* Ti4BNS2 [#164], substitutional arsenic impurity at the nitrogen site (As_N), 1 in 4: GGA-PBEsol near-Fermi-level density of states (DOS, window half-width ≈ 0.4 eV) 0.360 states/eV per atom
* Ta2WVP4 [P3m1], Se substituting for P (next to 3 Ta and 3 W), 6.25% Se: GGA-PBEsol near-Fermi-level density of states (DOS, window half-width ≈ 0.4 eV) 0.348 states/eV per atom